{"compound": "wurtzite Ga0.75Sc0.25N with In on 8.33% of the cation sites", "system": "stress-free, one quasi-random Ga32Sc12In4N48 cell", "method": "DFT-PBEsol", "remark": "not checked against measurements", "electromechanical coupling kt² [%]": 7.0}
{"compound": "Ca and Hf co-doped wurtzite AlN (16.7% and 16.7% of cation sites, respectively)", "system": "(0001) film at 0% biaxial strain, one quasi-random Al32Ca8Hf8N48 cell", "method": "r2SCAN+rVV10", "remark": "this method missed its lab check", "electromechanical coupling kt² [%]": 10.9}
{"compound": "wurtzite Al0.67Sc0.33N with Y on 16.7% of the cation sites", "system": "(0001) film at +2% biaxial strain, one quasi-random Al24Sc16Y8N48 cell", "method": "DFT-PBEsol", "remark": "the same calculation in r2SCAN+rVV10 missed its lab check", "electromechanical coupling kt² [%]": 40.3}
{"compound": "ZnO (wurtzite), Sr content 33.3% of cation sites", "system": "stress-free, one quasi-random Zn32Sr16O48 cell", "method": "DFT (LDA)", "remark": "not checked against measurements; linear only in small fields; linear only in small strains", "electromechanical coupling kt² [%]": 11.0}
{"compound": "Ga and La co-doped wurtzite AlN (16.7% and 16.7% of cation sites, respectively)", "system": "stress-free, one quasi-random Al32Ga8La8N48 cell", "method": "DFT-HSE06", "remark": "the same calculation in r2SCAN+rVV10 missed its lab check", "electromechanical coupling kt² [%]": 3.6}
{"compound": "Mg and Ta co-doped wurtzite AlN (16.7% and 8.33% of cation sites, respectively)", "system": "(0001) film at -1% biaxial strain, one quasi-random Al36Mg8Ta4N48 cell", "method": "DFT (LDA)", "remark": "the same calculation in r2SCAN+rVV10 missed its lab check", "electromechanical coupling kt² [%]": 9.7}
{"compound": "GaN (wurtzite), Gd content 16.7% of cation sites", "system": "(0001) film at -2% biaxial strain, one quasi-random Ga40Gd8N48 cell", "method": "r2SCAN+rVV10", "remark": "not checked against measurements", "electromechanical coupling kt² [%]": 1.7}
{"compound": "wurtzite AlN co-doped with Zn on 8.33% of cation sites and O on 8.33% of anion sites", "system": "stress-free, one quasi-random Al44Zn4N44O4 cell", "method": "DFT (LDA)", "remark": "the same calculation in r2SCAN+rVV10 missed its lab check", "electromechanical coupling kt² [%]": 7.5}